Task: estimate the EV93 result for a neutral O interstitial in BaCa2Zn2Ga2 in R-3m (28-atom cell) (remark: doubtful: the average over energy may be far from the value at the Fermi level itself, and can even change the other way).
Answer: density of states within about 0.4 eV of the Fermi level 0.510 states/eV per atom